First-principles data

| Formula | Space group | Case | Functional | Result |
|---|---|---|---|---|
| alpha-WC | - | under 5 GPa pressure | DFT (LDA) | out-of-plane (c-axis) ρλ product 26.42 10⁻¹⁶ Ω m² |
| Mo3Al5 | P4/mmm | on the lattice of Nb3Al5 | DFT-PBE | near-Fermi-level density of states (DOS, window half-width ≈ 0.2 eV) 0.926 states/eV per atom |
| B2NP | P3m1 | (0001)-plane biaxial strain: +0.75% | DFT (LDA) | reciprocal of the direction-averaged inverse hole effective mass 0.333 m_e |
| ScMgGe | P63/mmc | - | DFT-r2SCAN | volume 19 Å^3/atom |